DFT results

Within PBEsol, a rutile vanadium dioxide(001) slab (space group P4$_2$/mnm) (4.1 Å thick) (remark: doubtful: it includes the strain energy of another functional's geometry) is found to have a surface energy γ of 1.72 J/m².
Within RPBE, the (11-20) surface of HfMoC (space group P3m1) (6.3 Å film) (remark: doubtful: it includes the strain energy of another functional's geometry) is found to have a surface energy γ of 2.53 J/m².
The (100) face of tetragonal yttrium nickel borocarbide (YNi$_2$B$_2$C) (space group I4/mmm) (7.1 Å thick) was studied in PET-OMat-S (machine-learned potential), where its surface energy γ equals 2.04 J/m².
The (100) surface of TiCu (space group Pnma) (7.8 Å film) was studied in r²SCAN (remark: doubtful: it includes the strain energy of another functional's geometry), where its surface energy γ equals 1.94 J/m².
The (010) surface of lautite (CuAsS) (space group Pnma) (7.5 Å film) was studied in RPBE, where its surface energy γ equals 0.32 J/m².
The (100) face of orthorhombic ruthenium diboride (RuB$_2$) (space group Pmmn) (5.7 Å thick) was studied in PBEsol, where its surface energy γ equals 2.88 J/m².
Within PBEsol, a tetragonal Li$_2$ScInO$_4$(100) slab (space group I$\bar{4}$m2) (10.6 Å thick) is found to have a surface energy γ of 0.87 J/m².
Within PET-OMat-S (machine-learned potential), the (0001) surface of hcp Cu (space group P63/mmc) (10.5 Å film) is found to have a surface energy γ of 1.40 J/m². In the lab, Cu (Fm-3m) shows a mean surface energy of 1.73 J/m² (at high temperature, zero creep).
a face-centered cubic palladium(111) slab (13.4 Å thick) was studied in PBEsol, where its surface energy γ equals 1.65 J/m². In the lab, Pd (fcc, Fm-3m) shows a mean surface energy of 2.1 J/m².
an orthorhombic SiWO$_4$(100) slab (space group Cmmm) (6.4 Å thick) was studied in LDA (remark: doubtful: it includes the strain energy of another functional's geometry), where its surface energy γ equals 1.56 J/m².
Within SevenNet-0 (machine-learned potential), the (11-20) surface of Nb2CO (space group P-6m2) (9.0 Å film) is found to have a surface energy γ of 1.60 J/m².
The (010) face of orthorhombic yttrium fluoride (YF$_3$) (space group Pnma) (6.9 Å thick) was studied in PBE, where its surface energy γ equals 0.34 J/m².